formula & symmetry & case & measured & method & remark & result \\
\hline
BeNaP (11$\bar{2}$0) surface & P$\bar{6}$m2, no. 187 & 14.6 Å film & - & r2SCAN meta-GGA & - & electron affinity χ 3.28 eV \\
Al$_6$Cu$_2$AgNi & Cm, no. 8 & - & - & optPBE-vdW & doubtful: it includes the strain energy of another functional's geometry & formation energy -0.23 eV/atom \\
SnZnCa (10$\bar{1}$0) surface & P6$_3$mc, no. 186 & 12.0 Å film & - & GGA-PBEsol & - & E$_{vac}$ − E$_F$ 4.25 eV \\
Ga$_2$ZrSc$_2$ & P4/mbm, no. 127 & - & - & GGA-PBEsol & - & volume per atom 19.4 A^3/atom \\
TaNb2Mo2Si10 & Fmmm & (010) surface, 8.0 Å film & - & r2SCAN meta-GGA & - & avg. NN distance r$_{NN}$ 2.519 Å; film thickness (nucleus to nucleus) 6.308 Å; shortest interatomic distance d$_{min}$ 2.512 Å \\
NiV$_7$ & Im$\bar{3}$m, no. 229 & - & - & HSE06 hybrid DFT & - & near-Fermi-level density of states (DOS, window half-width ≈ 0.4 eV) 0.930 states/eV per atom \\
Pb$_2$FeLiO$_6$ & R3, no. 146 & neutral Fe vacancy ($\mathrm{V_{Fe}}$), 40-atom cell & - & r2SCAN+rVV10 & doubtful: the cells may be in different spin or electronic states, so their differences needn't come from the stated change & near-Fermi-level density of states (DOS, window half-width ≈ 0.4 eV) 0.091 states/eV per atom; spin polarisation of the electronic states near the Fermi level -93.25 %; M$_{tot}$ per cell 6.018 μ_B; maximum atom-resolved spin moment 1.668 μ_B \\
Ga$_3$N$_2$P & Imm2, no. 44 & - & - & DFT-LDA & - & near-Fermi-level density of states (DOS, window half-width ≈ 0.2 eV) 0.016 states/eV per atom \\
BaHBr$_2$ & P2/m, no. 10 & K incorporated on the Ba sublattice ($\mathrm{K_{Ba}}$) (10-fold site), 1 in 8 & - & GGA-PBEsol & - & length of lattice vector a 5.332 Å; lattice constant b 5.376 Å; lattice parameter c 7.736 Å; mean dopant–neighbour distance over the 10 closest atoms 3.385 Å; change in average atomic volume 0.191 % \\
GaZn$_8$Au$_6$ & R$\bar{3}$, no. 148 & - & - & HSE06 hybrid DFT & - & near-Fermi-level density of states (DOS, window half-width ≈ 0.4 eV) 0.225 states/eV per atom \\
Y2ZnSi & C2/m & - & - & r2SCAN meta-GGA & - & length of lattice vector a 6.865 Å; lattice constant b 6.865 Å; lattice parameter c 3.716 Å; crystallographic density D$_x$ 5.145 g/cm3; avg. NN distance r$_{NN}$ 3.056 Å; average distance between Si and its 8 nearest neighbours 3.057 Å \\
SnTa$_2$HfSe$_8$ & P2/m, no. 10 & - & - & rVV10 & - & near-Fermi-level density of states (DOS, window half-width ≈ 0.4 eV) 0.231 states/eV per atom \\
NiHg$_2$TeO$_6$ & R$\bar{3}$, no. 148 & - & - & B3LYP & not the ground state & computed width of the largest electronic gap close to E$_F$ 2.060 eV; computed electronic gap between occupied and empty levels 2.060 eV; maximum atom-resolved spin moment 1.739 μ_B \\
CeNbO4 & I41/a & (001) surface, 11.2 Å film & - & TASK & - & ionization potential (IP) 2.92 eV \\
Mg2YPd5 & I4/mmm & - & - & optB88-vdW & - & near-Fermi-level density of states (DOS, window half-width ≈ 0.4 eV) 0.335 states/eV per atom \\
4H(a)-tantalum diselenide & - & ultrathin sheet, 3 layers & bulk TaSe2 (phase not stated): band gap 0 eV (a metal, no gap) & HSE06+D3(BJ) & - & computed energy gap 0.00 eV \\
TaNb5As2P4 & P1 & Ti substituting for Ta, 1 in 4 & - & r2SCAN meta-GGA & - & substitution energy E$_{sub}$ -0.27 eV \\
ZnAg$_5$Mg & P4/mmm, no. 123 & neutral Ag-on-Mg antisite ($\mathrm{Ag_{Mg}}$), 28-atom cell & - & r2SCAN meta-GGA & - & near-Fermi-level density of states (DOS, window half-width ≈ 0.4 eV) 0.292 states/eV per atom \\
Sc4Ni2GaGe4 & C2/m & - & - & r2SCAN meta-GGA & without LO-TO splitting & maximum zone-center phonon frequency (no LO-TO splitting) 279 cm^-1 \\
Rh$_4$Sc$_3$YTe$_4$ & P$\bar{4}$3m, no. 215 & - & - & HSE06 hybrid DFT & - & computed energy gap 1.03 eV \\
AuPt$_5$Mg$_2$ & Pbam, no. 55 & - & - & GGA-PBEsol & - & near-Fermi-level density of states (DOS, window half-width ≈ 0.4 eV) 0.739 states/eV per atom \\
VSr$_2$N$_3$ (001) surface & C2/c, no. 15 & 6.1 Å film & - & r2SCAN+rVV10 & - & E$_{surf}$ 1.20 J/m^2 \\
Pd$_4$Hf$_3$ & R$\bar{3}$, no. 148 & neutral O at an interstitial site ($\mathrm{O_{i}}$), 28-atom cell, Hf-rich & - & SevenNet-l3i5 (machine-learned potential) & - & E$_{form}$ -1.69 eV \\
AlPt$_5$ & Cmmm, no. 65 & Au incorporated on the Pt sublattice ($\mathrm{Au_{Pt}}$) (site 1 of 3), 1 in 30 & - & GGA-PBEsol & - & substitution energy E$_{sub}$ 0.56 eV \\
RhMn$_4$Ta & F$\bar{4}$3m, no. 216 & Ti incorporated on the Mn sublattice ($\mathrm{Ti_{Mn}}$), 1 in 16 & - & HSE06 hybrid DFT & doubtful: the average over energy may be far from the value at the Fermi level itself, and can even change the other way & near-Fermi-level density of states (DOS, window half-width ≈ 0.4 eV) 0.582 states/eV per atom \\
ZrHf$_2$C$_3$ & P$\bar{1}$, no. 2 & - & - & GGA-PBEsol & - & near-Fermi-level density of states (DOS, window half-width ≈ 0.4 eV) 0.151 states/eV per atom \\
Zr2N2O & I4/mmm & (100) surface, 12.0 Å film & - & HSE06 hybrid DFT & - & avg. NN distance r$_{NN}$ 2.013 Å; film thickness (nucleus to nucleus) 9.964 Å; shortest interatomic distance d$_{min}$ 1.951 Å \\
AlZnNi$_4$Hf$_2$ (10$\bar{1}$0) surface & P$\bar{3}$m1, no. 164 & 3.5 Å film & - & GGA-PBEsol & - & computed energy gap 0.00 eV \\
Ti$_2$Si$_3$Nb$_2$C$_7$ & Cm, no. 8 & W incorporated on the Nb sublattice ($\mathrm{W_{Nb}}$) (site 2 of 2), 1 in 6 & - & r2SCAN+SOC & - & near-Fermi-level density of states (DOS, window half-width ≈ 0.4 eV) 0.291 states/eV per atom \\
Ga-III & I4/mmm & (110) surface, 10.0 Å film & Ga (Cmce): work function 4 eV & MVS & doubtful: the run may have ended in a false, metastable or unconverged electronic or spin state & E$_{vac}$ − E$_F$ 4.42 eV \\
AgCuB$_2$S$_4$ & I$\bar{4}$, no. 82 & - & - & r2SCAN meta-GGA & - & crystallographic density D$_x$ 4.409 g/cm3; avg. NN distance r$_{NN}$ 2.059 Å; length of lattice vector a 5.225 Å; lattice parameter c 8.864 Å; average distance between Cu and its 4 nearest neighbours 2.343 Å; average distance between Ag and its 4 nearest neighbours 2.458 Å \\
Co$_3$CrMg$_2$S$_8$ & R$\bar{3}$m, no. 166 & - & - & GGA-PBEsol & not the ground state & computed width of the largest electronic gap close to E$_F$ 0.371 eV; computed electronic gap between occupied and empty levels 0.371 eV \\